Computed values

We ran HSE06 on Sr₂CaMgSi₂ [P2₁/m, monoclinic] and found that its calculated band gap is 0.40 eV. When Cs₃LaF₆ [P2₁/c, monoclinic] is calculated with r2SCAN, the density is 4.25 g/cm³, the energy above competing phases is 24 meV/atom and the cohesive energy is 4.64 eV/atom.